r2SCAN gives Hf2ZrScNb4 (Cmm2) (1 + 1 superlattice) a formation energy of 0.11 eV per atom.
vdW-DF2 gives BaCuAs (P63/mmc) (remark: doubtful: it includes the strain energy of another functional's geometry) a formation energy of -0.83 eV per atom.
WC predicts that A-type Ce2O3 has a magnetic moment of 0.40 μB per atom.
r2SCAN gives MgMnMo2O8 (P2) (SL with (m, n) = (1, 1)) an electron effective mass of 1.43 electron masses.
PBEsol gives Cu2ScAlO4 (R-3m) (SL with (m, n) = (1, 1)) an electron effective mass of 0.60 electron masses.
r2SCAN gives rock-salt TiN (Fm-3m) a lattice constant a of 4.240 Å, a density of 5.392 g/cm³, a mean distance to the nearest neighbour of 2.120 Å and a mean distance from Ti to its 6 nearest neighbours of 2.120 Å. As measured, it has a = 4.246 Å (cubic, 298 K) and a density of 5.4 g/cm³ (cubic, 293 K).
MACE-MPA-0 (machine-learned potential) predicts that Sn2Ge2SeSTe2 (Pc) (SL with (m, n) = (2, 2)) has a volume of 28.0 Å³ per atom.
MACE-MPA-0 (machine-learned potential) predicts that FeCo2Zn (Fm-3m) has a formation energy of -0.05 eV per atom.
Stillinger-Weber (force field) gives Zn2TeSe (I-42d) a shear modulus (Hill average) of 31.96 GPa, a Young's modulus (Hill average) of 83.89 GPa, an elastic constant C11 of 106.3 GPa, an elastic constant C12 of 56.56 GPa, an elastic constant C13 of 59.04 GPa and an elastic constant C33 of 109.2 GPa.
r2SCAN gives MgZrNi4 (F-43m) a calculated band gap of 0.00 eV.
PBEsol predicts that MgHf2 (R-3m) has a volume of 22.0 Å³ per atom.
PBEsol predicts that AgCu3Au3In (P3m1) (2 + 2 superlattice) (remark: doubtful: the k-mesh, or the interpolation on it, may be too coarse) has a density of states within about 0.4 eV of the Fermi level of 0.290 states/eV per atom.